First-principles data

rVV10 gives scandium oxychloride (Pmmn) (remark: doubtful) a reciprocal of the direction-averaged inverse hole effective mass of 0.893 m_0.